* MnZrO3 [R3c, No. 161], under biaxial strain of -0.75% in the (0001) plane: PET-OMat-S (machine-learned potential) strain energy 1.267 meV atom⁻¹, ⟨σ_∥⟩ (tension positive) -2.151 GPa
* Ti2PtAl3 [P6_3/mmc, No. 194], under biaxial strain of +2% in the (0001) plane: MACE-MPA-0 (machine-learned potential) strain energy 7.384 meV atom⁻¹, ⟨σ_∥⟩ (tension positive) 3.672 GPa
* Pt2CoPdNi4Si4 [Amm2, No. 38], under biaxial strain of -1% in the (001) plane: PET-OMat-S (machine-learned potential) strain energy 2.298 meV atom⁻¹, ⟨σ_∥⟩ (tension positive) -2.980 GPa
* hexagonal gallium phosphide, applied [1-100]–[0001] shear of +3%: PET-OMAD-S (machine-learned potential) strain energy 2.208 meV atom⁻¹, τ_shear 1.149 GPa
* HfTiGe [P4/nmm, No. 129], (110) biaxial strain, ε_∥ = +3%, ε_⊥ = 0: PET-OMAD-S (machine-learned potential) strain energy 28.54 meV atom⁻¹, ⟨σ_∥⟩ (tension positive) 8.290 GPa
* La2MnZnAs2S2 [P-4m2, No. 115], under biaxial strain of -0.5% in the (100) plane: MACE-MPA-0 (machine-learned potential) strain energy 0.280 meV atom⁻¹, ⟨σ_∥⟩ (tension positive) -0.392 GPa
* chalcopyrite cadmium tin arsenide, uniaxial ε_[100] = +2%, ε_⊥ = 0: optPBE-vdW strain energy 2.135 meV atom⁻¹, σ_uniaxial (tensile > 0) 1.251 GPa
* HfSnS2Te2 [Imma, No. 74], under biaxial strain of -1.2% in the (001) plane: PET-MAD-S 1.6 (machine-learned potential) strain energy 1.683 meV atom⁻¹, ⟨σ_∥⟩ (tension positive) -0.832 GPa
* NaYCo4O8 [F-43m, No. 216], under biaxial strain of -3% in the (001) plane: r2SCAN strain energy 5.878 meV atom⁻¹, ⟨σ_∥⟩ (tension positive) -3.022 GPa
* 15R-SiC [R3m], +2.25% shear strain between [11-20] and [1-100]: PET-OMat-S (machine-learned potential) strain energy 3.063 meV atom⁻¹, τ_shear 4.188 GPa
* C4H8N10O8 [P-1], -1.5% biaxial strain in the (001) plane: rVV10 strain energy 0.627 meV atom⁻¹, ⟨σ_∥⟩ (tension positive) -0.636 GPa
* Co8Fe4AlSi3 [Pm-3m, No. 221], under biaxial strain of +3% in the (001) plane: PET-OMat-S (machine-learned potential) strain energy 12.81 meV atom⁻¹, ⟨σ_∥⟩ (tension positive) 6.526 GPa
* YSc4N5 [R-3m, No. 166], uniaxial ε_[1-100] = +2%, ε_⊥ = 0: MACE-MPA-0 (machine-learned potential) strain energy 5.681 meV atom⁻¹, σ_uniaxial (tensile > 0) 7.431 GPa
* Al5N3PAs [Imm2, No. 44], (010) biaxial strain, ε_∥ = +1%, ε_⊥ = 0: PET-OMat-S (machine-learned potential) strain energy 2.586 meV atom⁻¹, ⟨σ_∥⟩ (tension positive) 2.757 GPa
* Ga4SbBi3 [R3m, No. 160], applied [1-100]–[0001] shear of +1.12%: PET-OMat-S (machine-learned potential) strain energy 0.220 meV atom⁻¹, τ_shear 0.195 GPa
* α-tungsten carbide, under biaxial strain of -1.5% in the (11-20) plane: PET-MAD-S 1.6 (machine-learned potential) strain energy 11.70 meV atom⁻¹, ⟨σ_∥⟩ (tension positive) -12.01 GPa
* CrPt7 [I4/mmm], +1.5% uniaxial strain along [001]: SevenNet-l3i5 (machine-learned potential) strain energy 1.476 meV atom⁻¹, σ_uniaxial (tensile > 0) 2.084 GPa
* V6MoFe [P4/mmm, No. 123], (001) biaxial strain, ε_∥ = +2.4%, ε_⊥ = 0: r2SCAN (remark: doubtful) strain energy 22.20 meV atom⁻¹
* rhombohedral ScCuO2, under biaxial strain of +4.5% in the (11-20) plane: PBEsol strain energy 49.35 meV atom⁻¹, ⟨σ_∥⟩ (tension positive) 13.45 GPa
* In7P5As2 [I-4m2, No. 119], under biaxial strain of +1.5% in the (100) plane: GFN1-xTB (tight binding) strain energy 3.725 meV atom⁻¹, ⟨σ_∥⟩ (tension positive) 1.500 GPa
* W2Pt2AlCu [P2_1/m, No. 11], (001) biaxial strain, ε_∥ = -3%, ε_⊥ = 0: EAM (force field) strain energy 29.46 meV atom⁻¹, ⟨σ_∥⟩ (tension positive) -11.13 GPa
* L12 TiPd3, -3.6% [111] uniaxial strain: EAM (force field) strain energy 10.02 meV atom⁻¹, σ_uniaxial (tensile > 0) -5.785 GPa
* GaAl6Sb4As3 [R3m, No. 160], under biaxial strain of -1.5% in the (0001) plane: r2SCAN strain energy 5.358 meV atom⁻¹, ⟨σ_∥⟩ (tension positive) -2.190 GPa
* open-framework Si (Si24) [Cmcm], +3.38% shear strain between [010] and [100]: LAK strain energy 4.537 meV atom⁻¹, τ_shear 1.970 GPa
* Fe2CoNiB4 [Amm2, No. 38], (010) biaxial strain, ε_∥ = +1%, ε_⊥ = 0: PET-OMat-S (machine-learned potential) strain energy 3.146 meV atom⁻¹, ⟨σ_∥⟩ (tension positive) 6.249 GPa
* TiCo2Sn [P4/mmm], -0.5% biaxial strain in the (001) plane: MACE-MPA-0 (machine-learned potential) strain energy 0.568 meV atom⁻¹, ⟨σ_∥⟩ (tension positive) -1.273 GPa
* SBN50 [P2/m, No. 10], (100) biaxial strain, ε_∥ = +2.4%, ε_⊥ = 0: PBEsol strain energy 13.31 meV atom⁻¹, ⟨σ_∥⟩ (tension positive) 6.472 GPa
* CsKUBr6 [F-43m, No. 216], under biaxial strain of +0.5% in the (111) plane: SevenNet-l3i5 (machine-learned potential) strain energy 0.096 meV atom⁻¹, ⟨σ_∥⟩ (tension positive) 0.081 GPa
* ordered Ga0.4Al0.6P [Cm, No. 8], +0.75% [100] uniaxial strain: MACE-MPA-0+D3(BJ) (machine-learned potential) strain energy 0.488 meV atom⁻¹, σ_uniaxial (tensile > 0) 1.030 GPa
* L12 NbRu3, uniaxial ε_[110] = +2.4%, ε_⊥ = 0: PET-OMat-S (machine-learned potential) strain energy 10.61 meV atom⁻¹, σ_uniaxial (tensile > 0) 9.293 GPa
* BaNiO3 [P63mc], -1% biaxial strain in the (10-10) plane: r2SCAN (remark: doubtful) strain energy 2.192 meV atom⁻¹, ⟨σ_∥⟩ (tension positive) -2.366 GPa
* ordered Ga0.25Al0.75As [R3m, No. 160], under biaxial strain of -2% in the (0001) plane: WC strain energy 9.312 meV atom⁻¹, ⟨σ_∥⟩ (tension positive) -3.347 GPa